## Zr₃GeO₈ (No. 121), neutral V(Zr) (4-fold site), cell size N_atoms = 24
PBEsol results
theoretical widest gap near the Fermi level: 3.725 eV
theoretical gap between filled and empty levels: 0.000 eV